DFT results

r2SCAN shifted to the HSE06 gap + spin-orbit coupling run on AgScTe2 (space group P-3m1) finished: calculated optical absorption onset relative to Eg = 0.91 eV, photon energy at which the direct absorption coefficient reaches 10 μm⁻¹ = 1.68 eV, direct absorption coefficient at 589 nm = 31 per μm, ideal solar cell efficiency for a 0.5 μm thick absorber with direct absorption only = 7.7 %
HSE run on C24H16Cl4I2N4O4Ru2 (space group P-1) finished: calculated smallest direct gap = 3.20 eV, calculated energy gap including spin-orbit interaction = 3.03 eV, calculated minimum direct band gap with spin-orbit coupling = 3.06 eV